Calculated properties

Formula; Case; Method; Remark; Result
amorphous SiO2 with 2.1 OSiMe3 and 2.1 OH per nm²; "C atom (in C2H4O2; bonded to 2 O and C, and to C of the surface) of reacted acetic acid (turned into C3H7O2 (with CH3 from the slab, on Si)), coverage 0.69 per nm²"; PBEsol ΔSCF on r2SCAN+rVV10 geometries; "not checked against measurements; one small patch, and a learned potential made the glass; the surface is metastable, as it has a lower form; other products may be lower"; C 1s binding energy shift relative to C bonded to 2 O and C in gas-phase AcOH -2.48 eV
bare Ru(0001); "C atom (in C14H16Ru; bonded to H, 2 C and Ru, and to Ru of the surface) of reacted Ru(EtCp)2 (split into C14H16Ru (on Ru) and 2 × H (on Ru)), coverage 0.99 per nm²"; PBEsol ΔSCF on r2SCAN+rVV10 geometries; "not checked against measurements; other products may be lower"; C 1s binding energy shift relative to C bonded to H, 2 C and Ru in gas-phase Ru(EtCp)2 (1.43, 1.43 and 2.18 Å from its heavy neighbors), with the adsorbate-free surface's work function added -0.14 eV
clean (001) face of HfO2 in the monoclinic phase; C atom (bonded to 3 H and C) of intact adsorbed EtOH, coverage 0.95 per nm²; HSE06 ΔSCF on r2SCAN+rVV10 geometries; "not checked against measurements; the surface is metastable, as it has a lower form; at best metastable, as a reacted form is lower"; core-level C 1s binding-energy shift (relative to C bonded to 3 H and C in gaseous EtOH) 0.28 eV
Mo(110)-(2×1) with 0.5 ML of O in threefold hollow sites; C atom (bonded to O, and to 2 Mo of the surface) of intact adsorbed CO, coverage 0.89 per nm²; RPBE ΔSCF on r2SCAN+rVV10 geometries; not checked against measurements; C 1s XPS chemical shift referenced to C bonded to O in the free CO molecule after addition of the adsorbate-free surface's work function -6.09 eV